| Formula | Case | Functional | Remark | Result |
|---|---|---|---|---|
| clean monoclinic HfO₂(1̄11) surface | Cl atom (in Cl3Ge; bonded to Ge) of reacted GeCl4 (split into Cl3Ge (on Hf and O) and Cl (on Hf)), surface concentration Γ = 0.76 nm⁻² | HSE06 ΔSCF on r2SCAN+rVV10 geometries | its lab check passed, but had no case like this; other products may be lower | Cl 2p3/2 BE (vs. E_vac of the adsorbate-free surface, one-point calibration to experiment) 205.71 eV |
| amorphous SiO2 with 4.1 OH per nm² | those unreacted O-H bonds that were held in place (5 per cell) around the step O-H* + SiMe3(OEt) → O-SiMe3* + EtOH, 1.5 nm² cell | finite-field PBEsol | not checked against measurements; one small patch, and a learned potential made the glass; the product may have lower forms; each bond is taken as a local mode | total infrared stretching intensity after the reaction step, polarised perpendicular to the surface 98 km/mol |